Calculated properties

PET-OMat-S (machine-learned potential) run on Ta₂VN₃ (tantalum vanadium nitride) (P6̄m2) finished: mean atomic volume = 10.2 A^3/atom
r²SCAN run on cristobalite-type boron arsenate, (001) in-plane biaxial strain of +1% finished: computed bandgap energy = 5.35 eV
PET-OMat-S (machine-learned potential) run on HfMoC (hafnium molybdenum carbide) (P3m1) finished: B0 = 198 GPa
HSE06@PBE run on intermetallic CaMg₂Bi₂ (P3̄m1) finished: computed bandgap energy = 1.16 eV